DFT results

Q: What does DFT (LDA) give for LiTl2TiCl6 (space group P-3m1) (remark: doubtful: it includes the strain energy of another functional's geometry)?
A: The enthalpy of formation is -1.51 eV atom⁻¹.

Q: What does DFT-r2SCAN give for Au incorporated on the Ni sublattice (Au$_\text{Ni}$) (next to 4 Fe and 8 Ni) in Co2 Fe1 Ni2 (space group I4mm, No. 107) (10% Au)?
A: The average DOS within approximately ±0.4 eV of the Fermi level is 0.821 states/eV per atom, the spin polarization near E$_{F}$ is -65.99 %, the net spin magnetisation per cell is 38.62 Bohr magnetons and the largest on-site spin moment is 2.967 Bohr magnetons.

Task: estimate the DFT-HSE06 result for a neutral missing Pb atom (v$_\text{Pb}$) in Bi1 O6 Pb2 Sc1 (space group P2$_{1}$/c, No. 14) (40-atom cell, from the pure elements) (remark: doubtful: it includes the strain energy of another functional's geometry).
Answer: defect formation enthalpy ΔH$_{f}$ 3.78 eV

Task: estimate the PET-OMat-S (machine-learned potential) result for the (10$\bar{1}$1) facet of In2 Se6 Ta3 (space group R32, No. 155) (15.1 Å film).
Answer: surface formation energy 0.68 J/m2

Q: What does DFT-r2SCAN give for Al1 As6 In5 (space group R3, No. 146)?
A: The orientationally averaged effective hole mass (harmonic average) is 0.104 m_e.

Q: What does DFT-r2SCAN give for Pb incorporated on the Ge sublattice (Pb$_\text{Ge}$) (site 1 of 2) in Al1 Fe2 Ge1 (space group Pm$\bar{3}$m, No. 221) (1 in 8) (remark: doubtful: the cells may be in different spin or electronic states, so their differences needn't come from the stated change)?
A: The average DOS within approximately ±0.4 eV of the Fermi level is 0.624 states/eV per atom.

Q: What does SG4 give for Ag1 In4 Rh5 (space group P4/mmm, No. 123)?
A: The average DOS within approximately ±0.2 eV of the Fermi level is 0.384 states/eV per atom.

Q: What does DFT-r2SCAN give for the (10$\bar{1}$0) facet of Ba1 Ca6 (space group R$\bar{3}$, No. 148) (4.7 Å film)?
A: The work function Φ is 2.69 eV.